DFT results

crystal  space group  system  functional  remark  result
cubic AuSnTe  P2₁3, No. 198  -  r²SCAN+rVV10  -  principal component of the electric field gradient at the gold site -2.43 ×10²¹ V/m²; η_Q(Au) 0.00; Au NQCC (absolute value) 32.2 MHz; highest Au NQR frequency 16.1 MHz
trigonal La₃Al₂CrO₉  P-3m1, No. 164  -  r²SCAN+SOC  -  orbital magnetic moment of chromium with spins along [0.08 0.17 1] -0.021 μ_B
HfFe4B2  P42/mnm  -  r²SCAN+SOC  -  MAE per unit volume 1.48 MJ/m³; magnetocrystalline energy 0.18 meV per magnetic atom; μ₀H_K 2.9 T; magnetic hardness parameter κ 1.06; theoretical limit of the magnetic energy product (BH)_max 332 kJ/m³
BaAu₂O₄(112)/CaF₂(110)  -  -  r²SCAN+rVV10  -  work of separation W_sep 0.64 J/m²; interfacial dipole 0.97 eV
tetragonal ordered Ba₀.₅Ca₀.₅Au  P4/mmm, No. 123  197Au Mössbauer spectrum  r2SCAN  -  Mössbauer quadrupole splitting of gold -0.49 mm/s; principal component of the electric field gradient at the gold site -4.60 ×10²¹ V/m²; η_Q(Au) 0.00
monoclinic Mg₂HfO₄  C2/m, No. 12  point defect Oᵢ  r²SCAN with HSE06 band edges  further charges may be stable  0–0 transition energy for electron capture starting from charge state 0 3.09 eV
cubic Ba₂MgPuO₆  Fm-3m, No. 225  -  r2SCAN  -  Pu spin moment magnitude (with SOC) 0.21 μ_B
tetragonal Zn₃BeTe₄  I-42m, No. 121  electrons  HSE06+SOC  -  thermoelectric power (TEP) at 900 K with doping of 1e+18 per cubic centimetre -701 μV K⁻¹; thermoelectric power (TEP) at 900 K with doping of 1e+19 per cubic centimetre -504 μV K⁻¹; thermoelectric power (TEP) at 900 K with doping of 1e+20 per cubic centimetre -312 μV K⁻¹; thermoelectric power (TEP) at 900 K with doping of 1e+21 per cubic centimetre -148 μV K⁻¹